Simulation summary

Formula	System	Theory	Remark	Result
hexagonal 2H-MoSe2 (P63/mmc) with Se sites 1.56% occupied by As (5.0×10²⁰ dopants/cm³)	bulk layered crystal, periodic array of neutral dopants, at the undoped r2SCAN+rVV10 lattice, no spin-orbit coupling	LAK on r2SCAN+rVV10 geometries	not checked against measurements; the sampled k-points may miss some valleys	Fermi level below the valence band edge 0.211 eV; Fermi level below the conduction band edge 1.233 eV
Al2O3 in the amorphous state	reaction Al-O + H2 → Al-H + H-O of one molecule with one Al-O bond, at one 1.83 Å bond picked as typical, with the attacked Al bonded to 5 O, and the leaving O to 3 Al at angles of 98° and 107° to the bond	rev-vdW-DF2 on r2SCAN+rVV10 geometries	barely checked against measurements; a learned potential made the glass; probably about 0.2 eV too low, to judge by coupled cluster on molecules; the search is unsure in glasses with a metal; includes the molecule's move from another atom, where it may react more easily	activation barrier (from the molecule's lowest state beside the bond) 1.44 eV
bare Co(0001)	reaction MoCl5 → MoCl4* + Cl* at a full inhibitor layer of 3-hexyne (bound by hexyne → C6H9* + ½ H2; 3.4 per nm²), less one molecule per cell,, 1.47 nm² cell, gas at 10 Pa	transition-state theory on r2SCAN+rVV10	not checked against measurements; no saddle was found; the product can fall back, so it assumes a further step that takes 1 s; the products lie above the transition state; with estimated vibrations	log10 of the net rate per site in s⁻¹, ignoring competing reactions (250 °C) -2.9; log10 of the net rate per site in s⁻¹, ignoring competing reactions (400 °C) -2.3; log10 of the net rate per site in s⁻¹, ignoring competing reactions (550 °C) -1.9
clean W(110) single-crystal surface	ordered monolayer of the thiol C7H8S (R-SH → RS* + ½ H2, R = benzyl), 3.54 molecules per nm², 1 per cell	r2SCAN+rVV10 on rev-vdW-DF2 geometries	this kind of calculation missed its lab check; such changes were mostly too negative	change in work function on coating -1.77 eV